Calculated properties

Q: What does r2SCAN meta-GGA give for a pair made of substitutional gallium and substitutional gallium in diamond cubic Si (Fd-3m, cubic) (total magnetic moment 1 μB for q = -1 and 0 μB for q = -2) (remark: the pair isn't bound at some charges)?
A: The mass-weighted displacement ΔQ between the charge states (-1/-2) is 1.51 amu^½ Å and the largest displacement of an atom between the charge states (-1/-2) is 0.09 Å.

Q: What does r2SCAN meta-GGA give for P on Si's site next to a vacancy of Si in 4H-SiC (P63mc) (on the hexagonal site of Si and the quasi-cubic site of Si, net spin 2 μB at charge +1 and 3 μB at charge 0, in a metastable form at charge +1) (remark: the same atoms are lower as another defect; may be a broken-symmetry spin state; the spin is unsure)?
A: The mass-weighted displacement ΔQ between the charge states (+1/0) is 0.66 amu^½ Å and the largest displacement of an atom between the charge states (+1/0) is 0.09 Å.

Task: estimate the HSE06 hybrid DFT result for Nb on Al's site in α-Al2O3 (R-3c) (net spin 1 μB at charge +1 and 2 μB at charge 0).
Answer: mass-weighted displacement ΔQ between the charge states (+1/0) 1.15 amu^½ Å and largest displacement of an atom between the charge states (+1/0) 0.10 Å

Q: What does r2SCAN meta-GGA give for O on N's site next to interstitial O in beta-Si3N4 (P63/m) (on the N site with 3 Si neighbours at a mean 1.74 Å, net spin 1 μB at charge -2 and 0 μB at charge -3) (remark: one charge is never the lowest (negative U))?
A: The mass-weighted displacement ΔQ between the charge states (-2/-3) is 5.32 amu^½ Å and the largest displacement of an atom between the charge states (-2/-3) is 0.98 Å.

Q: What does HISS give for Ge on Al's site next to a vacancy of N in wurtzite AlN (P63mc) (net spin 0 μB at charge -2 and 1 μB at charge -3)?
A: The mass-weighted displacement ΔQ between the charge states (-2/-3) is 2.93 amu^½ Å and the largest displacement of an atom between the charge states (-2/-3) is 0.37 Å.

Q: What does r2SCAN meta-GGA give for a pair made of substitutional indium on the hafnium site and an interstitial hydrogen atom in m-HfO2 (net magnetization 1 μB (q = -1), 0 μB (q = -2), metastable geometry for q = -2) (remark: one charge is never the lowest (negative U); the pair isn't bound at some charges; one charge would lose its carrier to a band)?
A: The mass-weighted displacement ΔQ between the charge states (-1/-2) is 1.83 amu^½ Å and the largest displacement of an atom between the charge states (-1/-2) is 0.12 Å.

Q: What does DD-r²SCAN give for a pair made of substitutional phosphorus on the silicon site and substitutional phosphorus on the silicon site in α-quartz SiO2 (P3221, trigonal) (total magnetic moment 0 μB for q = +2 and 1 μB for q = +1) (remark: one charge is never the lowest (negative U); the pair isn't bound at some charges)?
A: The mass-weighted displacement ΔQ between the charge states (+2/+1) is 5.62 amu^½ Å and the largest displacement of an atom between the charge states (+2/+1) is 0.63 Å.